When C₁₆H₃₀Si₂ (space group P-1) (at a pressure of 2 GPa) is calculated with rVV10, the calculated band gap is 3.40 eV.